Computed values

adsorbate-free Rh(111), S atom (in C2H5S; bonded to C, and to 3 Rh of the surface) of reacted EtSH (split into C2H5S (on Rh) and H (on Rh)), adsorbed at an areal density of 1.01/nm²; r²SCAN+rVV10 (remark: other products may be lower); d(S–C): 1.84 Å; distance from S to the nearest surface Rh atom: 2.21 Å; S-Rh bond length to surface (max): 2.23 Å; vertical distance above the highest heavy atom of the adsorbate-free surface: 1.6 Å
Ru(0001) surface with a 1/4 ML p(2×2) oxygen adlayer in hcp hollow sites, S atom (bonded to C, and to 2 Ru of the surface) of intact adsorbed COS, adsorbed at an areal density of 0.99/nm²; r²SCAN+rVV10 (remark: partly dissociated, with a bond stretched by over 18%; at best metastable, as a reacted form is lower); d(S–C): 1.84 Å; distance from S to the nearest surface Ru atom: 2.36 Å; S-Ru bond length to surface (max): 2.37 Å; vertical distance above the highest heavy atom of the adsorbate-free surface: 0.9 Å